Calculated properties

ScInAlN3 in P3m1 was studied in LDA, where its mean electron mass equals 0.51 m_e.

A two-dimensional structure of Ga1 In1 S2 in P$\bar{3}$m1, #164 (3-layer stack) was studied in r2SCAN+D3(BJ), where its mean electron mass equals 0.21 m_e.

Within SCAN, SnPt2S3Se3 in Cm is found to have a mean electron mass of 0.49 m_e.

Within r2SCAN, Ag6 K1 Se4 Tl1 in Cm, #8 is found to have a mean electron mass of 0.27 m_e.

Fe1 O6 Sb2 Sc1 in R3m, #160 was studied in PBEsol (remark: not the ground state; doubtful), where its mean electron mass equals 2.94 m_e.

Within PBE, K4Sn3Si9P12 in Pm is found to have a mean electron mass of 0.47 m_e.

Al2 Ga1 In1 S1 Se5 in Pm, #6 was studied in PBEsol, where its mean electron mass equals 0.26 m_e.

Within r2SCAN+D4, Ga1 In3 S1 Se3 in Cm, #8 is found to have a mean electron mass of 0.15 m_e.

Within PBE, Bi1 Br5 Cl1 Cs2 In1 in I4mm, #107 is found to have a mean electron mass of 0.20 m_e.

Within PBEsol, ScAlIn2O6 in R3 is found to have a mean electron mass of 0.30 m_e.

Within r2SCAN+D3(BJ), a two-dimensional structure of As1 O4 P1 in Pnma, #62 (1-layer) (remark: doubtful) is found to have a mean electron mass of 1.65 m_e.

Within PBE, RbLuOS in R3m is found to have a mean electron mass of 0.36 m_e.

Within PBEsol, YAlO$_3$ (yttrium monoaluminate) in Imma, #74 is found to have a mean electron mass of 0.78 m_e.

Ge1 O4 Si1 in C222$_1$, #20 was studied in r2SCAN, where its mean electron mass equals 0.51 m_e.

Within PBE+D3(BJ), a sheet of Bi2Sb4Se6Te3 in C2/m (2 layers) is found to have a mean electron mass of 0.10 m_e.

Within PBE, Al3 Cd2 In1 O8 in R$\bar{3}$m, #166 is found to have a mean electron mass of 0.25 m_e.

Within vdW-DF, S1 Se1 Sn1 in Cm, #8 (remark: doubtful) is found to have a mean electron mass of 0.33 m_e.

Within SCAN, Hg1 In4 S8 Zn1 in F$\bar{4}$3m, #216 is found to have a mean electron mass of 0.10 m_e.

AgAlTe$_2$ (silver aluminum ditelluride) in Fdd2, #43 was studied in PBE, where its mean electron mass equals 0.10 m_e.

Within LDA, Al1 N4 Sc2 Y1 in I$\bar{4}$m2, #119 (remark: doubtful: the gap is so narrow that the bands may be inverted) is found to have a mean electron mass of 0.17 m_e.

Within WC, Cd1 Mg1 Se4 Zn2 in P$\bar{4}$2m, #111 is found to have a mean electron mass of 0.11 m_e.

N4 Si1 Sn1 Zn2 in Pc, #7 was studied in PBEsol, where its mean electron mass equals 0.20 m_e.

Cd4 S2 Se1 Te1 in Pm, #6 was studied in r2SCAN, where its mean electron mass equals 0.12 m_e.

Hf2 O8 Si1 Sn1 in I$\bar{4}$m2, #119 was studied in LAK, where its mean electron mass equals 0.56 m_e.

A sheet of Sn6MgZnO8 was studied in r2SCAN, where its mean electron mass equals 0.66 m_e.

Within PBEsol, K1 La1 O6 Sn1 Zr1 in I4/mmm, #139 (remark: doubtful) is found to have a mean electron mass of 1.89 m_e.

Within PBE+D3(BJ), WMoSe4 in C2/m (remark: doubtful) is found to have a mean electron mass of 0.50 m_e.

Within rev-vdW-DF2, a two-dimensional structure of Bi2 Te4 Zn1 in R$\bar{3}$m, #166 (2-layer stack) is found to have a mean electron mass of 0.25 m_e.

Within revPBE, Nb1 O5 V1 in P2/m, #10 is found to have a mean electron mass of 1.17 m_e.

Within PBE+D3(BJ), a two-dimensional structure of Cl1 Cu1 Te2 in P2$_1$/c, #14 (1-layer) is found to have a mean electron mass of 1.57 m_e.

Within rVV10, Ge4 S1 Se1 Te2 in Pm, #6 (remark: doubtful) is found to have a mean electron mass of 0.22 m_e.

Within r2SCAN+D3(BJ), a two-dimensional structure of S1 Se1 Zr1 in P3m1, #156 (3-layer stack) is found to have a mean electron mass of 0.49 m_e.